Calculations on a neutral N-site vacancy (site 4 of 6) in Y3Sc5N8 (Pmm2) (32-atom cell) with DFT (PBEsol) yield a mean outward shift of the defect site's first shell of neighbours of 0.107 Å and a largest shift of a host atom of 0.129 Å.
Calculations on a neutral Si-on-Mg antisite in BaMg2Zn2Si3 (P-4m2) (32-atom cell) with DFT (PBEsol) yield a mean outward shift of the defect site's first shell of neighbours of -0.071 Å and a largest shift of a host atom of 0.434 Å.
With DFT (PBE), we obtain for a neutral Ge vacancy (site 4 of 4) in Ge4Si (P-1) (30-atom cell) a mean outward shift of the defect site's first shell of neighbours of -0.322 Å and a largest shift of a host atom of 0.453 Å.
With rev-vdW-DF2, we obtain for a neutral S-site vacancy in 2H-MoS2 (24-atom cell) a mean outward shift of the defect site's first shell of neighbours of -0.026 Å and a largest shift of a host atom of 0.038 Å.
Calculations on a neutral As-site vacancy in BeGePAs (R3m) (28-atom cell) with DFT (PBEsol) yield a mean outward shift of the defect site's first shell of neighbours of 0.121 Å and a largest shift of a host atom of 0.408 Å.
Calculations on a neutral O-site vacancy (site 1 of 2) in BaZrO3 (I4/mcm) (30-atom cell) with DFT (PBE) yield a mean outward shift of the defect site's first shell of neighbours of 0.037 Å and a largest shift of a host atom of 0.073 Å.
With DFT (r2SCAN), we obtain for a neutral Th-site vacancy in ThAgPO (P4/nmm) (32-atom cell) a mean outward shift of the defect site's first shell of neighbours of 0.242 Å and a largest shift of a host atom of 0.242 Å.
With DFT (PBEsol), we obtain for a neutral Ga vacancy in GaAl6 (C2/m) (35-atom cell) a mean outward shift of the defect site's first shell of neighbours of -0.065 Å and a largest shift of a host atom of 0.167 Å.
With DFT (PBEsol), we obtain for a neutral In-site vacancy in ordered In0.5Al0.5Sb (Pmn2_1) (32-atom cell) a mean outward shift of the defect site's first shell of neighbours of -0.472 Å and a largest shift of a host atom of 0.577 Å.
Calculations on a neutral Ga-site vacancy in α-Ga2O3 (R-3c) (40-atom cell) with DFT (LDA) yield a mean outward shift of the defect site's first shell of neighbours of 0.148 Å and a largest shift of a host atom of 0.234 Å.
Calculations on a neutral Ca vacancy in rock-salt CaTe (Fm-3m) (32-atom cell) with DFT (PBEsol) yield a mean outward shift of the defect site's first shell of neighbours of 0.022 Å and a largest shift of a host atom of 0.046 Å.
With DFT (r2SCAN), we obtain for a neutral O-site vacancy (next to 3 Sn) in Mg2Sn3O8 (P6_3mc) (26-atom cell) a mean outward shift of the defect site's first shell of neighbours of -0.052 Å and a largest shift of a host atom of 0.085 Å.
Calculations on a neutral Zn vacancy (site 2 of 4) in Zn4S3Se (P3m1) (32-atom cell) with DFT (PBEsol) yield a mean outward shift of the defect site's first shell of neighbours of -0.092 Å and a largest shift of a host atom of 0.208 Å.
With DFT (r2SCAN), we obtain for a neutral O vacancy (site 2 of 2) in hexagonal WO3 (P6/mmm) (24-atom cell) a mean outward shift of the defect site's first shell of neighbours of 0.107 Å and a largest shift of a host atom of 0.107 Å.
With DFT (PBEsol), we obtain for a neutral Ca-site vacancy (next to 16 Al) in Ca2CuAl7 (P4mm) (40-atom cell) a mean outward shift of the defect site's first shell of neighbours of -0.032 Å and a largest shift of a host atom of 0.114 Å.
Calculations on a neutral Si-site vacancy in ordered Sn0.75Si0.25C (P-43m) (32-atom cell) with DFT (PBEsol) yield a mean outward shift of the defect site's first shell of neighbours of 0.403 Å and a largest shift of a host atom of 0.403 Å.